Simulation summary

Compound & Symmetry & Case & Functional & Remark & Result \\
\hline
In2O3 & C2/m & +3% biaxial strain in the (001) plane & PBEsol & - & strain energy Es 10.86 meV atom⁻¹; mean in-plane stress σ∥ (positive = tensile) 3.731 GPa \\
AgCoBa2N & P4/mmm, No. 123 & - & LDA & - & formation energy -0.5 eV atom⁻¹ \\
Co3Sc4 & R-3m, No. 166 & - & HSE06 & - & average volume per atom 17 Å³ per atom \\
ordered PbSe0.75Te0.25 & Cm, No. 8 & - & PBEsol & doubtful: the cells may differ in a second way, such as a distortion that only some of them made, so their differences needn't come from the stated change & unit-cell parameter a 8.771 Å; lattice constant b 12.37 Å; lattice parameter c 6.208 Å; mass density 8.311 g cm⁻³; average nearest-neighbor distance 3.020 Å \\
Au6Ni & R-3m, No. 166 & - & EAM (force field) & - & average volume per atom 16 Å³ per atom \\
HgAuSc & P4/mmm, No. 123 & constrained to the ScAuAg lattice & WC & - & DOS within ~0.2 eV of EF 0.461 states/eV per atom \\
Sn3Ni3Cu4Ag2 & P3m1, No. 156 & - & PET-OMat-S (machine-learned potential) & - & average volume per atom 15 Å³ per atom \\
MgY2Ag & Fm-3m & - & RPA@r2SCAN & - & energy per atom referenced to the P4/mmm structure 33.70 meV atom⁻¹ \\
Ca4Ag3Ge & R-3m & - & vdW-DF & doubtful: it includes the strain energy of another functional's geometry & formation energy -0.5 eV atom⁻¹ \\
Ni2BeSi & P4/mmm, No. 123 & - & PET-OMat-S (machine-learned potential) & - & min. optical phonon freq. at Γ (imag. as negative) 149.1 1/cm \\
Pd2Ta5 & I4/mmm, No. 139 & - & PET-MAD-S 1.6 (machine-learned potential) & - & arithmetic mean of the Voigt and Reuss shear moduli 48.63 GPa; VRH Young's modulus 132.6 GPa; elastic constant C11 191.3 GPa; elastic constant C12 163.3 GPa; elastic constant C13 132.7 GPa; elastic constant C33 212.8 GPa \\
MgBi2O6 & P42/mnm & +3% uniaxial strain along [110] & LDA & - & average volume per atom 13 Å³ per atom \\